Computed values

According to PBEsol, a CuInP2S6-type monolayer of CuInP2Se6 at the transition state of uniform reversal with its dipole like the polar form's (the polar form is taken with its dipole pointing up, in an applied vertical field D/ε0, positive upward, atoms held fixed) (remark: not checked against measurements) has an energy relative to its polar form at 2 V/nm of 72.84 meV per 10-atom cell.

According to r²SCAN-D4/SMD//B3LYP-D4, the aqueous-phase hydrolysis of the Ti-O linkage by H3O⁺ in the Ti(OH)2F-OTi(OH)3 cluster representing TiO2 (3 further explicit waters, etchant at 1 mol/L, hydrolysis) (remark: this method missed its lab check; includes the metal's uptake of water; the metal may hold too few waters; forms with a further bridge, which can be much lower, were left out) has a Gibbs energy of the reactant complex relative to the separated reactants (25 °C) of -4.7 kJ/mol, a Gibbs energy of the transition state relative to the separated reactants (Ti-O breaks, 25 °C) of 29.1 kJ/mol and a Gibbs energy of the product complex relative to the separated reactants (25 °C) of 24.9 kJ/mol.

At the r²SCAN ΔSCF on r²SCAN+rVV10 geometries level, a surface W atom (bonded to 10 W, and to S of the adsorbate; level with the adsorbate-free surface's top heavy atom; one of 3 alike) beside reacted H2S (split into S (on W) and 2 × H (on W)) on clean W(110) (coverage 0.88 per nm²) (remark: its lab check passed, but had no case like this; other products may be lower) shows a core-level W 4f7/2 binding energy (from the Fermi level, calibrated to one measured line) of 31.29 eV, a core-level W 4f7/2 binding-energy shift (relative to the substrate's own line) of -0.10 eV, an initial-state part of the W 4f7/2 shift (relative to the substrate's own line) of 0.03 eV and a final-state (screening) part of the W 4f7/2 shift (relative to the substrate's own line) of -0.13 eV.

According to r²SCAN+rVV10, the reaction Si-O + NH3 → Si-NH2 + H-O of one molecule with one Si-O bond in organosilica glass (SiCOH) with Si:CH3 = 3:2 (model composition Si27C18O45H54) (at one 1.63 Å bond picked as typical, with the attacked Si bonded to 3 O and 1 C, and the leaving O to 2 Si at an angle of 148° to the bond) (remark: not checked against measurements; the glass is a bond-switching model) has an energy of the molecule beside the bond before it reacts (relative to the free gas and the empty glass) of -0.20 eV.

At the RPBE//PBE0-D3(BJ) level, the gas-phase reaction cyclo[CH(CH3)CH2CH2CH2CH2] → cyclo[CH(CH3)CH2CH2CHCH] + H2 (remark: not checked against measurements) shows a reaction enthalpy at 298 K of 93.7 kJ/mol.

According to TASK, interstitial-type H defect near the boundary of non-crystalline ZrO2 on non-crystalline Al2O3 (5.8 Å into the amorphous ZrO2 from interface 2, bonded to 1 O at charge +1, bonded to 2 Zr at charge -1) (remark: one site in one model; a metastable level in HSE06; the glass itself may hold the carrier; the H stays a proton, with its electrons on the stack's own atoms; the same calculation in HSE06 missed its lab check) has a transition level above valence band of amorphous ZrO2 (+1/0) of 4.13 eV.

At the HSE06 on r²SCAN geometries level, InP (F-43m) with 6.25% of the P atoms replaced by Bi (1.2×10²¹ cm⁻³) (periodic array of neutral dopants, at the undoped r2SCAN+rVV10 lattice, no spin-orbit coupling) (remark: this method missed its lab check) shows a calculated change in the band gap on doping (between the host-like band edges) of -0.182 eV.

According to harmonic transition-state theory on RPBE//rev-vdW-DF2, the reaction PF3* → PF2* + F* on Co(0001) has a log10 of the forward rate constant in s⁻¹ (200 °C) of 0.3, a log10 of the forward rate constant in s⁻¹ (300 °C) of 2.5, a log10 of the forward rate constant in s⁻¹ (400 °C) of 4.0, a log10 of the backward rate constant in s⁻¹ (300 °C, per site at unit coverages) of 4.4 and a log10 of the reaction probability per collision from the gas (300 °C) of -7.2.

According to r²SCAN+rVV10, a 4-atom Cu cluster on bare Ge(100), with buckled dimers (p(2×2)) (lowest form found, unreacted with the surface) (remark: this method missed its lab check) has an energy per atom relative to the bulk metal of 0.75 eV, a binding energy per atom against free atoms (positive if bound) of 3.38 eV and an energy to split into adsorbed clusters of 2 and 2 atoms of -0.20 eV.

According to scalar-relativistic LDA, the H–Ca pair (neutral atoms, isolated) (lowest electronic state found, relative to the separate atoms) (remark: not checked against measurements) has an interaction energy (0.05 Å apart) of 4120.3 eV, an interaction energy (0.07 Å apart) of 2638.1 eV, an interaction energy (0.1 Å apart) of 1579.6 eV, an interaction energy (0.125 Å apart) of 1120.1 eV, an interaction energy (0.15 Å apart) of 836.4 eV and an interaction energy (0.2 Å apart) of 518.6 eV.

At the HSE06 + Boltzmann transport with a constant mean free path level, La5Ru3Al2 in I213 (r2SCAN structure) (remark: the same calculation in r2SCAN missed its lab check) shows an apparent carrier density from the size of the mean Hall coefficient at 295 K of 1.68 ×10²² cm⁻³ and a Hall mobility at 295 K per nm of mean free path of 1.10 cm²/(V s).

At the ωB97M-V//ωB97X-D3(BJ) level, gaseous MnI(CO)2 (name: dicarbonyliodomanganese) (remark: not checked against measurements) shows a vertical ionization energy of 7.45 eV and an adiabatic ionization energy of 6.92 eV.